Ag1 As1 Ca1 in I4/mmm, tetragonal, in the CaLiAs lattice
functional: hybrid DFT (HSE06)
remark: without LO-TO splitting
highest-frequency Γ mode without LO–TO splitting: 202 1/cm

Pd1 Sr2 in I4/mcm, tetragonal
functional: PET-MAD-S 1.6 (machine-learned potential)
remark: without LO-TO splitting
highest-frequency Γ mode without LO–TO splitting: 137 1/cm

Heusler NbCo2Al, [001]–[110] shear strain: +1.5%
functional: DFT (r2SCAN)
remark: without LO-TO splitting
highest-frequency Γ mode without LO–TO splitting: 331 1/cm

SrZnO2 in R-3m, at 3 GPa
functional: hybrid DFT (HSE06)
remark: without LO-TO splitting
highest-frequency Γ mode without LO–TO splitting: 787 1/cm

Al2Ga2P3As in P3m1
functional: DFT (PBEsol)
remark: without LO-TO splitting
highest-frequency Γ mode without LO–TO splitting: 439 1/cm

Cu2 Pd1 in C2/m, monoclinic, uniaxial [100] strain of +2.4%, laterally clamped
functional: DFT (PBEsol)
remark: without LO-TO splitting
highest-frequency Γ mode without LO–TO splitting: 238 1/cm

ScKTe2 in P-3m1
functional: vdW-DF2
remark: without LO-TO splitting
highest-frequency Γ mode without LO–TO splitting: 216 1/cm

Al3 As5 B1 Ga1 in R3m, rhombohedral
functional: PET-MAD-S 1.6 (machine-learned potential)
remark: without LO-TO splitting
highest-frequency Γ mode without LO–TO splitting: 617 1/cm

Ag1 Ti1 Zn1 in P-6m2, hexagonal
functional: DFT (LDA)
remark: without LO-TO splitting
highest-frequency Γ mode without LO–TO splitting: 219 1/cm

C15 TaV2
functional: PET-OMat-S (machine-learned potential)
remark: without LO-TO splitting
highest-frequency Γ mode without LO–TO splitting: 347 1/cm

GeSiO4 in Cmmm, at 4 GPa
functional: DFT (r2SCAN)
remark: without LO-TO splitting
highest-frequency Γ mode without LO–TO splitting: 924 1/cm

ScHfIr2 in P4/mmm
functional: SevenNet-l3i5 (machine-learned potential)
remark: without LO-TO splitting
highest-frequency Γ mode without LO–TO splitting: 226 1/cm

H1 I1 O1 Sr1 in P6_3mc, hexagonal, 6 GPa
functional: DFT (LDA)
remark: without LO-TO splitting
highest-frequency Γ mode without LO–TO splitting: 3536 1/cm

Ti3Mo3Sb2 in R32
functional: PET-OMat-S (machine-learned potential)
remark: without LO-TO splitting
highest-frequency Γ mode without LO–TO splitting: 263 1/cm

stannite BeCu2SnSe4 in I-42m, tetragonal
functional: DFT (PBEsol)
remark: without LO-TO splitting
highest-frequency Γ mode without LO–TO splitting: 509 1/cm

chalcopyrite CuAlSe2, uniaxial [110] strain of +2.25%, laterally clamped
functional: LC-ωPBE
remark: without LO-TO splitting
highest-frequency Γ mode without LO–TO splitting: 384 1/cm

CsCl-type KH in Pm-3m, +2.4% biaxial strain in the (001) plane, other dimensions held
functional: hybrid DFT (HSE06)
remark: without LO-TO splitting
highest-frequency Γ mode without LO–TO splitting: 356 1/cm

Cd5ZnS4Te2 in P3m1
functional: PET-OMat-S (machine-learned potential)
remark: without LO-TO splitting
highest-frequency Γ mode without LO–TO splitting: 295 1/cm

Ge3 S2 Se2 Sn1 in R3m, rhombohedral, (0001) plane strained biaxially by -0.5%
functional: DFT (r2SCAN)
remark: doubtful: it relaxed to a cell whose proportions differ from the given one's by over 8%; without LO-TO splitting
highest-frequency Γ mode without LO–TO splitting: 276 1/cm

Au2 Rh1 Zn4 in I4/mmm, tetragonal
functional: DFT (PBEsol)
remark: without LO-TO splitting
highest-frequency Γ mode without LO–TO splitting: 233 1/cm

Y3InN in Pm-3m
functional: BEEF-vdW
remark: without LO-TO splitting
highest-frequency Γ mode without LO–TO splitting: 390 1/cm

Li5TaO5 in C2/m
functional: DFT (PBEsol)
remark: without LO-TO splitting
highest-frequency Γ mode without LO–TO splitting: 739 1/cm

Mo1 N6 Nb5 in P-62m, hexagonal
functional: DFT (PBEsol)
remark: without LO-TO splitting
highest-frequency Γ mode without LO–TO splitting: 651 1/cm

Ru1 Zn6 in Fm-3m, cubic
functional: PET-MAD-S 1.6 (machine-learned potential)
remark: without LO-TO splitting
highest-frequency Γ mode without LO–TO splitting: 266 1/cm

VRu2Si in Fm-3m, at 2.5 GPa
functional: SevenNet-0 (machine-learned potential)
remark: not the ground state; without LO-TO splitting
highest-frequency Γ mode without LO–TO splitting: 247 1/cm

Fe1 In1 Rh2 in P4/mmm, tetragonal, -3% strain applied along the [100] axis
functional: DFT (PBEsol)
remark: without LO-TO splitting
highest-frequency Γ mode without LO–TO splitting: 230 1/cm

Al1 Ni3 Ti2 in P4/mmm, tetragonal
functional: hybrid DFT (HSE06)
remark: without LO-TO splitting
highest-frequency Γ mode without LO–TO splitting: 308 1/cm

Sc2Mn2CoNi3 in Fmmm
functional: hybrid DFT (HSE06)
remark: without LO-TO splitting
highest-frequency Γ mode without LO–TO splitting: 307 1/cm

O11 Sc2 Si3 Sn1 in P1, triclinic, in the Al2SnSi3O11 lattice
functional: rVV10
remark: without LO-TO splitting
highest-frequency Γ mode without LO–TO splitting: 1049 1/cm

LuCuSi in P63mc, +3% biaxial strain in the (0001) plane
functional: hybrid DFT (HSE06)
remark: without LO-TO splitting
highest-frequency Γ mode without LO–TO splitting: 283 1/cm

Fe9 Ge1 in C2/m, monoclinic, 5 GPa
functional: PET-OMat-S (machine-learned potential)
remark: without LO-TO splitting
highest-frequency Γ mode without LO–TO splitting: 317 1/cm

S2 Se2 Sn1 Ti1 in Pm, monoclinic
functional: r2SCAN+D3(BJ)
remark: without LO-TO splitting
highest-frequency Γ mode without LO–TO splitting: 340 1/cm